r2SCAN+rVV10 predicts that a free-standing (011) film of 4 cation layers cut from polar orthorhombic (Pca21) HfO2 (polar axis c, with 1 × (F⁻ added on the positive face and O replaced by F on the negative face) per 37 Å² cell) (remark: not checked against measurements; the bare film is only metastable) has a ΔE per added surface charge pair vs. the bare slab (HF consumed, H2O released, ΔE < 0 is favorable) of -4.463 eV and a ΔIP vs. bare film (bulk VBM reference, mean of both surfaces) of 1.06 eV.